DFT results

BaNb2O3(PO4)2 (R32)
functional: r²SCAN, harmonic
lowest optical phonon at Γ (negative if imaginary) by r2SCAN: 64 cm⁻¹
highest phonon at Γ without the LO shift by r2SCAN: 1189 cm⁻¹
lowest phonon among the waves that double the cell (negative if imaginary) by r2SCAN: 43 cm⁻¹
most imaginary phonon (negative, or 0 if there is none) by r2SCAN: 0 cm⁻¹
top of the phonon spectrum by r2SCAN: 1191 cm⁻¹
mean phonon frequency by r2SCAN: 443 cm⁻¹

monoclinic Na$_5$Lu$_6$AuS$_{12}$ (C2, no. 5)
functional: r²SCAN, harmonic
lowest optical phonon at Γ (negative if imaginary) by r2SCAN: 32 cm⁻¹
highest phonon at Γ without the LO shift by r2SCAN: 373 cm⁻¹
lowest phonon among the waves that double the cell (negative if imaginary) by r2SCAN: 15 cm⁻¹
most imaginary phonon (negative, or 0 if there is none) by r2SCAN: 0 cm⁻¹
top of the phonon spectrum by r2SCAN: 375 cm⁻¹
mean phonon frequency by r2SCAN: 179 cm⁻¹

tetragonal KScCl$_2$F$_2$ (P4/mmm, no. 123)
functional: r²SCAN, harmonic
lowest optical phonon at Γ (negative if imaginary) by r2SCAN: 68 cm⁻¹
highest phonon at Γ without the LO shift by r2SCAN: 467 cm⁻¹
lowest phonon among the waves that double the cell (negative if imaginary) by r2SCAN: -38 cm⁻¹
most imaginary phonon (negative, or 0 if there is none) by r2SCAN: -38 cm⁻¹
top of the phonon spectrum by r2SCAN: 609 cm⁻¹

orthorhombic YAgSe$_2$ (Pnma, no. 62)
functional: r²SCAN+rVV10, harmonic
lowest optical phonon at Γ (negative if imaginary) by r2SCAN: 29 cm⁻¹
highest phonon at Γ without the LO shift by r2SCAN: 240 cm⁻¹
lowest phonon among the waves that double the cell (negative if imaginary) by r2SCAN: 21 cm⁻¹
most imaginary phonon (negative, or 0 if there is none) by r2SCAN: 0 cm⁻¹
top of the phonon spectrum by r2SCAN: 243 cm⁻¹
mean phonon frequency by r2SCAN: 121 cm⁻¹

tetragonal BaMo$_2$As$_2$ (I4/mmm, no. 139)
functional: r²SCAN, harmonic
lowest optical phonon at Γ (negative if imaginary) by r2SCAN: 80 cm⁻¹
highest phonon at Γ without the LO shift by r2SCAN: 292 cm⁻¹
lowest phonon among the waves that double the cell (negative if imaginary) by r2SCAN: 44 cm⁻¹
most imaginary phonon (negative, or 0 if there is none) by r2SCAN: -21 cm⁻¹
top of the phonon spectrum by r2SCAN: 292 cm⁻¹

BeSi2O5 (Ccc2)
functional: r²SCAN, harmonic
lowest optical phonon at Γ (negative if imaginary) by r2SCAN: 122 cm⁻¹
highest phonon at Γ without the LO shift by r2SCAN: 1198 cm⁻¹
lowest phonon among the waves that double the cell (negative if imaginary) by r2SCAN: 73 cm⁻¹
most imaginary phonon (negative, or 0 if there is none) by r2SCAN: 0 cm⁻¹
top of the phonon spectrum by r2SCAN: 1281 cm⁻¹
mean phonon frequency by r2SCAN: 571 cm⁻¹